Computed values

Al(N(CH3)2)2(Me-amd) adsorbed on Al-terminated Ni2Al3(10-11), Me-amd: N,N'-dimethylacetamidinate by rev-vdW-DF2 (remark: this method missed its lab check on binding energies) -> ΔG_ads (harmonic approximation, 200 °C, 10 Pa) -1.33 eV, ΔG_ads (harmonic approximation, 300 °C, 10 Pa) -0.94 eV, ΔG_ads (harmonic approximation, 400 °C, 10 Pa) -0.56 eV
HfO2:Ba,Mo (3.12 and 3.12 cat%, respectively) in the monoclinic P21/c phase, σ = 0, single SQS configuration, Hf30BaMoO64 by r²SCAN+rVV10 -> ECN of Ba 6.6, mean bond length around Ba 2.470 Å, ECN of Hf 6.7, mean bond length around Hf 2.127 Å, ECN of Mo 6.0, mean bond length around Mo 1.963 Å
Al0.25Ga0.75N/Si3N4 heterostructure formed on the polar surfaces of Al0.25Ga0.75N, N dangling bond (backed by two Si and one Ga) (charge 0; spin moment 1 μB; 1.1 Å into the amorphous Si3N4 from the interface at the metal face (0001) of Al0.25Ga0.75N; nearest its centre are N at 0.0 Å, Si at 1.8 Å and Si at 1.8 Å) in a stack by PBEsol on HSE06 geometries (remark: atoms' shifts narrowly missed their lab check; one small model of the interface) -> initial-state Si 2p binding energy shift due to the defect, for a single atom 3.2 Å from the defect centre 0.09 eV
Mn_5 cluster supported on a MoS2 monolayer, lowest-energy isomer identified, without surface reaction by rev-vdW-DF2 (remark: the same calculation in r2SCAN+rVV10 missed its lab check; rests on an intact structure that is metastable against reacting with the surface) -> energy cost of splitting off one atom as an isolated adatom 1.14 eV
wurtzite ZnO, selenium at the oxygen position (SeO), lowest-energy configuration for each charge state by hybrid DFT (HSE06) (remark: it may have changed its form; not checked against measurements) -> Fermi level above EV at which the stable charge state changes between +1 and 0, for the lowest-energy defect orientation at -1% strain under uniaxial stress along [100] 0.320 eV
the aqueous cleavage of the Al-N bond of AlCl2(H2O)-NHAl(OH)2(H2O) (a cluster model of AlN) by HF with H3O⁺, 3 further explicit waters, etchant at 1 mol/L, its parts already together, a path on which the metal first binds the new group by ωB97M-V/C-PCM//B3LYP-D4 (remark: this method missed its lab check; the change with temperature is unreliable; the metal has fewer neighbors than in many solids, so may react far more easily than its film; the metal may hold too few waters; ωB97M-V's barriers on metals are below measured ones; forms with a further bridge, which can be much lower, were left out) -> log10 of the per-bond transition state theory rate in s⁻¹ at 80 °C with 1 M preformed etchant complex 4.4
Co(CO)3(NO)* dissociation to Co(CO)2(NO)* and CO* on the Si-terminated CoSi2(111) surface at a precoverage of 5.4 I nm⁻², A = 1.12 nm² by RPBE//rev-vdW-DF2 (remark: DFT didn't follow the whole path) -> saddle-point energy with respect to the gaseous reactant 2.62 eV
H at an interstitial site in amorphous Ga-Zn oxide (Ga:Zn = 1:1 at. ratio), charge state q = +1, hydroxyl with r(O–Ga) = 1.98 Å, r(O–Zn) = 2.08, 2.25 Å and r(H···O) = 1.9 Å to the next O by DFT (r2SCAN) (remark: a learned potential made the glass; this method's wavenumbers just missed their lab check) -> harmonic O–H bond-stretching wavenumber 3393 cm^-1, length of the O–H bond 0.983 Å, QTAIM charge of H 0.61 e
reaction Ru(C2H5)(Cp)* → Ru(C2H5)* + (Cp)* on Ru(10-11) by harmonic transition-state theory on RPBE//rev-vdW-DF2 (remark: an adsorbate's ring lies on the surface, and has nearly left its metal; the barrier may be too low, as DFT didn't follow the whole path) -> lg(k_fwd/s⁻¹) at 200 °C 12.4, lg(k_fwd/s⁻¹) at 300 °C 12.4, lg(k_fwd/s⁻¹) at 400 °C 12.4
InGaZnO4 in P2/m, gallium-on-zinc antisite complexed with lithium at the zinc position (GaZn–LiZn), Ga and Zn ordered in rows, charge +1, spin 1/2, about C1 symmetry, nucleus: O with 2 Ga at 1.85 to 2.12 Å and 2 Zn at 2.05 to 2.06 Å, 2.62 Å from the atom with the most spin by PBEsol on HSE06 geometries -> ¹⁷O isotropic hyperfine coupling constant -1.51 MHz, axial component of the ¹⁷O hyperfine tensor, (A∥ − A_iso)/2 -13.5 MHz, ¹⁷O NQCC -2.89 MHz, integrated spin magnetization in the atom's Voronoi volume 0.080 electrons
aqueous reaction Cl2 + Si2H6 → SiH3Cl + SiH3Cl, undissociated solutes at 1 mol L⁻¹ in pure water, no explicit solvent molecules by DLPNO-CCSD(T)/CBS//B3LYP-D4 plus ωB97M-V/SMD solvation (remark: checked against only a few measurements) -> ΔG of reaction (25 °C) -359.1 kJ/mol
clean GaAs(110) slab, N atom (bonded to 2 C and Sn; one of 2 alike) of intact adsorbed Sn(NMe2)4, areal coverage of 0.74 per square nanometer by r²SCAN ΔSCF on r²SCAN+rVV10 geometries (remark: not checked against measurements; partly dissociated, with a bond stretched by over 18%) -> ΔBE(N 1s) relative to N bound to 2 C and Sn in TDMASn vapor -0.84 eV, initial-state contribution to the N 1s core-level shift relative to N bonded to 2 C and Sn in gas-phase Sn(NMe2)4 0.83 eV, screening part of the nitrogen 1s chemical shift, ref. N bound to 2 C and Sn in gaseous TDMASn -1.67 eV
gaseous V(OH)2, name: dihydroxovanadium by binary-encounter-Bethe (BEB) theory on G0W0 levels//ωB97X-D3(BJ) (remark: not checked against measurements) -> total ionization cross section at an incident electron energy of 8 eV 0.0161 Å², total ionization cross section at an incident electron energy of 10 eV 0.258 Å², total ionization cross section at an incident electron energy of 12 eV 0.596 Å², total ionization cross section at an incident electron energy of 15 eV 1.69 Å², total ionization cross section at an incident electron energy of 20 eV 3.39 Å², total ionization cross section at an incident electron energy of 30 eV 5.70 Å²
C on Si's site near the interface of SiO2 on the polar faces of 4H-SiC (model 3), 1.6 Å into the 4H-SiC from interface 2, the C face, (000-1), of 4H-SiC against SiO2, at a site bonded to 4 C by hybrid DFT (HSE06) (remark: one site in one model) -> M_tot (spin) for charge state -1 1 μB, nearest-neighbour distance of the C atom (C–C), q = -1 1.578 Å, Q(C) from IAO analysis, charge state -1 0.06 e, peak single-atom spin from Hirshfeld population analysis, on C, in the -1 charge state 0.54 μB
bare TiN(100), Al atom (in CH3Al; bonded to C, and to N of the surface) of the adsorbed product of the step AlMe2* → AlMe* + Me* (earlier: AlMe3 monomer dissociates at its bond to Me), coverage 0.86 per nm² by r²SCAN ΔSCF on r²SCAN+rVV10 geometries (remark: not checked against measurements; the program warned about the relaxation's electronic state; the product may have lower forms) -> core-level Al 2p3/2 binding-energy shift (relative to Al bonded to 3 C in gaseous AlMe3, after adding the adsorbate-free surface's work function) -4.35 eV, initial-state part of the Al 2p3/2 shift (relative to Al bonded to 3 C in gaseous AlMe3, after adding the adsorbate-free surface's work function) -0.54 eV, final-state (screening) part of the Al 2p3/2 shift (relative to Al bonded to 3 C in gaseous AlMe3, after adding the adsorbate-free surface's work function) -3.81 eV
gas-phase protolysis NiCp2 + CH3SH → Ni(CH3S)Cp + CpH by ωB97X-D3(BJ) -> change in entropy from reactants to products at 298 K and 1 bar 35.1 J/(mol K), ZPE contribution to the enthalpy of reaction 5.7 kJ/mol
gaseous In(OSiH3), name: (siloxo)indium by binary-encounter-Bethe (BEB) theory on Hartree-Fock orbitals with an ωB97M-V threshold (remark: this method missed its lab check) -> peak electron-impact total ionization cross section (TICS) 9.44 Å²
H2O2 adsorbed on chlorinated m-HfO2(-111) (2.3 nm⁻² terminal Cl, 6.9 nm⁻² bridging Cl), adsorbed without dissociation, 0.76/nm² by HSE06-D3//r²SCAN+rVV10 (remark: not checked against measurements) -> adsorbate binding energy Eb (more negative = stronger binding) -0.37 eV
wurtzite AlN in P6_3mc, tantalum at the aluminum position (TaAl), charge +1, spin 1/2, about Cs symmetry, nucleus: Ta with 5 N at 1.96 to 2.78 Å, part of the defect and with the most spin by hybrid DFT (HSE06) -> integrated spin magnetization in the atom's Voronoi volume 0.675 electrons, PAW-sphere s spin population of the atom 0.107 electrons, Nd↑ − Nd↓ in the atom's PAW sphere 0.636 electrons
NbSi2 in P6_222, tin at the niobium position (SnNb) by RPBE on r²SCAN geometries (remark: not checked against measurements) -> defect formation energy of dissolved Sn, chemical potentials fixed by bulk Sn and bulk Nb 5.10 eV
Al substituting for Ti at the coincidence interface of C54 TiSi2(001) with bcc Ta(110), interface of 6:15 surface cells with one solute atom in each 1.18 nm², lattices rotated 10.7° relative to each other, Ta strain components 1.6% and 0.2%, shortest cell edge a and longest c by DFT (r2SCAN) (remark: this method missed its lab check; an idealized interface, with no sites tried inside the Ta; the conductor would break within itself first) -> Rice-Wang change in cleavage work per impurity atom (negative when embrittling), impurity left on the Ta side of the cleaved interface -0.14 eV, areal change in interface separation energy caused by the solute, solute left on the Ta surface -0.02 J/m2
P42/nmc-phase HfO2 with 12.5% Y and 6.25% Ti cation substitution, compensated by vacancies on 3.12% of the O sites, σ = 0, single SQS configuration, Hf26Y4Ti2O62 by r²SCAN+rVV10 (remark: the tetragonal cell is distorted, and is tetragonal only on average) -> mean bond length around Ti 1.909 Å
orthorhombic Hf0.5Zr0.5O2 sandwiched between two TiN(111) electrodes, Hf atom (bonded to 1 H at 2.00 Å and 6 O at 2.06 to 2.48 Å; bonded to the added H; 2.7 Å into the orthorhombic Hf0.5Zr0.5O2 from the electrode's outer plane that the polarization points away from) at interstitial H (1.8 Å into the orthorhombic Hf0.5Zr0.5O2 from the electrode's outer plane that the polarization points away from) in a stack by r²SCAN ΔSCF (remark: atoms' shifts narrowly missed their lab check; one small model of the interface; the stack's own moments are left out; without the defect, a final state screened by an electron from the metal, up to 1 eV under the poorly screened one; a final state screened by an electron from the metal, up to 1 eV under the poorly screened one; the frozen core made Hf's shifts 21% too large in test molecules) -> Hf 4f core-level shift relative to the same atom in the defect-free structure 0.06 eV
hydroxylated β-Ga2O3(010), with 5.8 terminal OH and 5.8 bridging OH per nm², etch step *Ga + *OH + HCl(g) + H2O(g) → *Ga-Cl + H2O(g) + H2O(g) (HCl turning OH into H2O, with H2O as the proton's relay), 1.37 nm² cell by r²SCAN+rVV10 (remark: not checked against measurements) -> total adsorption energy of the two co-adsorbed reactants (negative for exothermic adsorption) -1.36 eV, ΔE (separated reactants → separated products) 0.01 eV, energy of the separated products relative to the separated reactants for the best site found -0.61 eV, final-state energy relative to the separated reactants (products still adsorbed) -2.08 eV